Compound, Symmetry, Case, Functional, Remark, Result
Ga₂Se₂Te, #109, "+1.5% biaxial strain in the (001) plane, other dimensions held", r2SCAN+D3(BJ), doubtful, hole mass (harmonic mean over directions) 0.555 m_e
SnSrSe₂, #8, -, vdW-DF, -, volume 32 Å³/atom